La2O4Sr (space group Fd-3m, no. 227) was studied in r²SCAN+rVV10, where its modulus of rigidity equals 32 GPa and its elastic modulus equals 85 GPa.

Cs2FHg (space group C2/m, no. 12) was studied in HSE06, where its calculated electronic band gap equals 0.00 eV.

As7Cu20GeO40 (space group P1, no. 1) was studied in r²SCAN+U, where its average volume per atom equals 11.5 Å^3/atom.

calcite-type BGaO3 was studied in r2SCAN, where its theoretical density equals 4.98 g/cm³, its energy above the convex hull of competing phases equals -28 meV per atom and its atomization energy per atom equals 5.85 eV/atom.

Within r2SCAN, B2GaO6Sc (space group R-3, no. 148) is found to have a theoretical density of 4.16 g/cm³, an energy above the convex hull of competing phases of 0 meV per atom and an atomization energy per atom of 6.44 eV/atom.

Within LDA, Hf3N8Zr5 (space group R-3m, no. 166) is found to have a theoretical density of 10.03 g/cm³, an energy above the convex hull of competing phases of 19 meV per atom and a D(EF) of 0.31 per eV per atom.

HoNbB4 (space group P6/mmm) was studied in r2SCAN, where its modulus of rigidity equals 226 GPa and its elastic modulus equals 512 GPa.

HHf2Sb2 (space group C2/m, no. 12) was studied in r2SCAN, where its incompressibility equals 107 GPa.

Within HSE06 without dispersion (on r²SCAN+D4's structures), TaPtTe5 (space group Cmcm) (scheme: MBD-FI, parts: layers) is found to have a HSE06 interlayer binding energy without van der Waals correction of 1.1 meV/Å^2.

Within r2SCAN, a (111) slab of AgBa2Ga7 (space group P-4m2, no. 115) is found to have a surface formation energy of 0.79 J m-2.

A (110) slab of inverse spinel O4SnZn2 (space group Imma, no. 74) was studied in r²SCAN+rVV10 (remark: may be polar), where its surface formation energy equals 1.77 J m-2.

A (10-1) slab of Br48InSb15 (space group Cm, no. 8) was studied in r²SCAN+rVV10, where its surface formation energy equals 0.16 J m-2.

Hg2MgSe3 (space group Imm2, no. 44) was studied in a fit to the RPA's screening (on r²SCAN's bands), where its screening parameter μ equals 1.14 Å⁻¹.

The Al_i defect in GaN4Ti8 (space group I4/m, no. 87) was studied in r2SCAN (remark: for that concentration alone, with the framework broken), where its Al–host binding energy for a single guest atom equals -1.93 eV.

CuKTe2 (space group P42/ncm, no. 138) was studied in r²SCAN+rVV10, where its theoretical density equals 4.68 g/cm³, its energy above the convex hull of competing phases equals 92 meV per atom and its atomization energy per atom equals 3.00 eV/atom.

A (100) slab of Ag2GeMgO4 (space group I-4, no. 82) was studied in r2SCAN, where its ionisation energy equals 6.22 eV.